[PBE+D3(BJ)] ordered Ga0.6Al0.4Sb in #5 (remark: doubtful: it includes the strain energy of another functional's geometry): formation energy = -0.10 eV/atom
[PBE] In4Ga3P6As in R3m (remark: doubtful: the gap is so narrow that the bands may be crossed or inverted): calculated band gap = 0.07 eV